First-principles data

r2SCAN meta-GGA predicts that Al2AgZr [P4/mmm, #123] has an interband ε2 (0.5 eV) of 25, an interband ε2 (0.75 eV) of 22, an interband ε2 (1 eV) of 21, an interband ε2 (1.25 eV) of 19, an interband ε2 (1.5 eV) of 15 and an interband ε2 (2 eV) of 13. r2SCAN meta-GGA predicts that Ga8PdMg2 [P4/mmm, #123] has a reflectance (450 nm) of 80 %, a reflectance (550 nm) of 82 %, a reflectance (633 nm) of 81 % and a reflectance (650 nm) of 81 %. r2SCAN meta-GGA gives Eu5(BO3)3Cl [C2221] a formation energy of -3.02 eV/atom. r2SCAN with spin–orbit coupling predicts that C5H9NO2 [P212121] has a valence spin splitting of 0.00 meV and a conduction spin splitting of 0.00 meV.